First-principles data

## ordered W<sub>0.5</sub>Mo<sub>0.5</sub>Se<sub>2</sub>, two-dimensional structure, under an in-plane biaxial strain of +2%
HSE03 results
VBM depth below vacuum: 5.59 eV

## HAlO<sub>2</sub>, two-dimensional structure
revPBE results
VBM depth below vacuum: 5.81 eV

## AlN, two-dimensional structure
PBE+D3 results
VBM depth below vacuum: 5.32 eV

## Ga<sub>6</sub>TeSe<sub>2</sub>S<sub>3</sub>, two-dimensional structure, uniaxial strain ε<sub>xx</sub> = +0.8%, x ∥ shortest lattice vector
optB88-vdW results
remark: doubtful
VBM depth below vacuum: 6.00 eV

## KBr, two-dimensional structure
GGA-PBE results
VBM depth below vacuum: 6.04 eV

## PbCl<sub>2</sub>, two-dimensional structure, uniaxial strain ε<sub>xx</sub> = +0.5%, x ∥ shortest lattice vector
GGA-PBEsol results
VBM depth below vacuum: 7.26 eV

## GeSb<sub>2</sub>Se<sub>4</sub>, two-dimensional structure
r²SCAN results
remark: doubtful
VBM depth below vacuum: 4.94 eV

## Sb<sub>2</sub>S<sub>3</sub>, two-dimensional structure
GGA-PBEsol results
VBM depth below vacuum: 5.38 eV

## HfSeTe, two-dimensional structure, under an in-plane biaxial strain of +2.4%
r²SCAN results
remark: doubtful
VBM depth below vacuum: 5.33 eV

## ZnTeO<sub>4</sub>, two-dimensional structure
GGA-PBEsol results
VBM depth below vacuum: 8.12 eV

## ZrS<sub>2</sub>, two-dimensional structure, uniaxial strain ε<sub>xx</sub> = +1%, x ∥ shortest lattice vector
GGA-PBE results
VBM depth below vacuum: 6.45 eV

## Bi2Se2Te, sheet, +1.5% biaxial strain in its plane
HSE06@PBE results
VBM depth below vacuum: 6.35 eV

## BiSbTe<sub>3</sub>, two-dimensional structure, under an in-plane biaxial strain of -3%
PBE+D3(BJ) results
VBM depth below vacuum: 4.74 eV

## BiInSe<sub>3</sub>, two-dimensional structure, +2.4% in-plane uniaxial strain perpendicular to the shortest lattice vector
HSE06@PBE results
VBM depth below vacuum: 6.11 eV

## MoTe<sub>2</sub>, two-dimensional structure, uniaxial strain ε<sub>xx</sub> = +2.4%, x ∥ shortest lattice vector
GGA-PBEsol results
VBM depth below vacuum: 4.98 eV

## GeSSe, sheet, +0.8% biaxial strain in its plane
HSE06 results
remark: doubtful
VBM depth below vacuum: 6.14 eV